Computed values

1. orthorhombic chromium copper carbide Cr2CuC (#59): r2SCAN meta-GGA (remark: doubtful: the average over energy may be far from the value at the Fermi level itself, and can even change the other way) DOS within ~0.4 eV of EF 0.815 states/eV per atom